Simulation summary

Hg2CdO2(SeO4) (P-1) by r2SCAN shifted to the HSE06 gap -> computed E_onset − E_g 0.94 eV, direct optical absorption onset E_onset at 10 μm⁻¹ 4.74 eV, absorption coefficient at 589 nm from direct transitions 0.00 per μm, ideal PCE at 0.5 μm absorber thickness (direct transitions only) 1.3 %
RbTl2UBr8 (P2/m) by r2SCAN+rVV10 shifted to the HSE06 gap -> computed E_onset − E_g 0.04 eV, direct optical absorption onset E_onset at 10 μm⁻¹ 3.03 eV, absorption coefficient at 589 nm from direct transitions 5.5 per μm, ideal PCE at 0.5 μm absorber thickness (direct transitions only) 28.9 %
Cs3Ta2S11 (P21/c) by r2SCAN+rVV10 shifted to the HSE06 gap -> computed E_onset − E_g 0.03 eV, direct optical absorption onset E_onset at 10 μm⁻¹ 3.36 eV, absorption coefficient at 589 nm from direct transitions 0.00 per μm, ideal PCE at 0.5 μm absorber thickness (direct transitions only) 8.7 %
KCuTcCl6 (P-31c) by r2SCAN+rVV10 shifted to the HSE06 gap -> computed E_onset − E_g 0.00 eV, direct optical absorption onset E_onset at 10 μm⁻¹ 1.33 eV, absorption coefficient at 589 nm from direct transitions 0.00 per μm, ideal PCE at 0.5 μm absorber thickness (direct transitions only) 28.0 %
K4Au2BiSb (Amm2) by r2SCAN+rVV10 shifted to the HSE06 gap -> computed E_onset − E_g 0.37 eV, direct optical absorption onset E_onset at 10 μm⁻¹ 2.24 eV, absorption coefficient at 589 nm from direct transitions 4.1 per μm, ideal PCE at 0.5 μm absorber thickness (direct transitions only) 21.1 %
ordered TlBr0.5Cl0.5 (P4/mmm) by r2SCAN+rVV10 shifted to the HSE06 gap -> computed E_onset − E_g 0.18 eV, direct optical absorption onset E_onset at 10 μm⁻¹ 3.85 eV, absorption coefficient at 589 nm from direct transitions 0.00 per μm, ideal PCE at 0.5 μm absorber thickness (direct transitions only) 5.9 %
Cs2NbI2Cl4 (I4/mmm) by r2SCAN+rVV10 shifted to the HSE06 gap -> computed E_onset − E_g 0.47 eV, direct optical absorption onset E_onset at 10 μm⁻¹ 1.68 eV, absorption coefficient at 589 nm from direct transitions 0.00 per μm, ideal PCE at 0.5 μm absorber thickness (direct transitions only) 8.9 %
CsRbCuF6 (C2) by r2SCAN shifted to the HSE06 gap -> computed E_onset − E_g 0.01 eV, direct optical absorption onset E_onset at 10 μm⁻¹ 3.55 eV, absorption coefficient at 589 nm from direct transitions 9.3 per μm, ideal PCE at 0.5 μm absorber thickness (direct transitions only) 9.0 %
Pb2CeF8 (C2/m) by r2SCAN+rVV10 shifted to the HSE06 gap -> computed E_onset − E_g 0.22 eV, direct optical absorption onset E_onset at 10 μm⁻¹ 2.94 eV, absorption coefficient at 589 nm from direct transitions 0.00 per μm, ideal PCE at 0.5 μm absorber thickness (direct transitions only) 6.4 %
Bi3In5S12 (C2/m) by r2SCAN shifted to the HSE06 gap -> computed E_onset − E_g 0.31 eV, direct optical absorption onset E_onset at 10 μm⁻¹ 2.84 eV, absorption coefficient at 589 nm from direct transitions 0.00 per μm, ideal PCE at 0.5 μm absorber thickness (direct transitions only) 14.0 %
Cu2C3N3H3I2 (Cmc21) by r2SCAN shifted to the HSE06 gap -> computed E_onset − E_g 0.08 eV, direct optical absorption onset E_onset at 10 μm⁻¹ 2.60 eV, absorption coefficient at 589 nm from direct transitions 0.00 per μm, ideal PCE at 0.5 μm absorber thickness (direct transitions only) 16.7 %
Sr2ZnH6 (P-3m1) by r2SCAN shifted to the HSE06 gap -> computed E_onset − E_g 1.44 eV, direct optical absorption onset E_onset at 10 μm⁻¹ 4.19 eV, absorption coefficient at 589 nm from direct transitions 0.00 per μm, ideal PCE at 0.5 μm absorber thickness (direct transitions only) 1.9 %
C19H16N2O4 (P1) by r2SCAN+rVV10 shifted to the HSE06 gap -> computed E_onset − E_g 0.46 eV, direct optical absorption onset E_onset at 10 μm⁻¹ 3.57 eV, absorption coefficient at 589 nm from direct transitions 0.00 per μm, ideal PCE at 0.5 μm absorber thickness (direct transitions only) 1.9 %
ordered Mg0.5Hg0.5Se (Cm) by r2SCAN+rVV10 shifted to the HSE06 gap -> computed E_onset − E_g 0.09 eV, direct optical absorption onset E_onset at 10 μm⁻¹ 2.52 eV, absorption coefficient at 589 nm from direct transitions 6.1 per μm, ideal PCE at 0.5 μm absorber thickness (direct transitions only) 29.2 %
KGaI2 (Cm) by r2SCAN+rVV10 shifted to the HSE06 gap -> computed E_onset − E_g 0.07 eV, direct optical absorption onset E_onset at 10 μm⁻¹ 3.19 eV, absorption coefficient at 589 nm from direct transitions 0.00 per μm, ideal PCE at 0.5 μm absorber thickness (direct transitions only) 10.2 %
Ce2PuS6 (Immm) by r2SCAN shifted to the HSE06 gap -> computed E_onset − E_g 0.33 eV, direct optical absorption onset E_onset at 10 μm⁻¹ 1.88 eV, absorption coefficient at 589 nm from direct transitions 35 per μm, ideal PCE at 0.5 μm absorber thickness (direct transitions only) 23.2 %
RbNdTe4 (P4/nbm) by r2SCAN+rVV10 shifted to the HSE06 gap (remark: 4f levels left out) -> computed E_onset − E_g 1.10 eV, direct optical absorption onset E_onset at 10 μm⁻¹ 2.07 eV, absorption coefficient at 589 nm from direct transitions 14 per μm, ideal PCE at 0.5 μm absorber thickness (direct transitions only) 7.8 %
NaIrF5 (C2/c) by r2SCAN shifted to the HSE06 gap -> computed E_onset − E_g 0.02 eV, direct optical absorption onset E_onset at 10 μm⁻¹ 4.14 eV, absorption coefficient at 589 nm from direct transitions 0.00 per μm, ideal PCE at 0.5 μm absorber thickness (direct transitions only) 8.1 %
AgCu3Cl4 (I-42m) by r2SCAN shifted to the HSE06 gap -> computed E_onset − E_g 0.02 eV, direct optical absorption onset E_onset at 10 μm⁻¹ 4.68 eV, absorption coefficient at 589 nm from direct transitions 0.00 per μm, ideal PCE at 0.5 μm absorber thickness (direct transitions only) 18.0 %
Pb4Te3I2 (C2/m) by r2SCAN shifted to the HSE06 gap+SOC -> computed E_onset − E_g 0.14 eV, direct optical absorption onset E_onset at 10 μm⁻¹ 1.43 eV, absorption coefficient at 589 nm from direct transitions 50 per μm, ideal PCE at 0.5 μm absorber thickness (direct transitions only) 20.0 %
SrSmCuTe3 (Cmcm) by r2SCAN+rVV10 shifted to the HSE06 gap (remark: 4f levels left out) -> computed E_onset − E_g 0.49 eV, direct optical absorption onset E_onset at 10 μm⁻¹ 2.78 eV, absorption coefficient at 589 nm from direct transitions 3.6 per μm, ideal PCE at 0.5 μm absorber thickness (direct transitions only) 18.0 %
K4Ce3ScS8 (R-3m) by r2SCAN+rVV10 shifted to the HSE06 gap -> computed E_onset − E_g 0.16 eV, direct optical absorption onset E_onset at 10 μm⁻¹ 5.24 eV, absorption coefficient at 589 nm from direct transitions 0.00 per μm, ideal PCE at 0.5 μm absorber thickness (direct transitions only) 6.1 %
Pb2SICl (P3m1) by r2SCAN shifted to the HSE06 gap+SOC -> computed E_onset − E_g 0.59 eV, direct optical absorption onset E_onset at 10 μm⁻¹ 2.76 eV, absorption coefficient at 589 nm from direct transitions 0.63 per μm, ideal PCE at 0.5 μm absorber thickness (direct transitions only) 13.4 %
BaNb3O7N (Cm) by r2SCAN shifted to the HSE06 gap -> computed E_onset − E_g 1.18 eV, direct optical absorption onset E_onset at 10 μm⁻¹ 4.30 eV, absorption coefficient at 589 nm from direct transitions 0.00 per μm, ideal PCE at 0.5 μm absorber thickness (direct transitions only) 3.6 %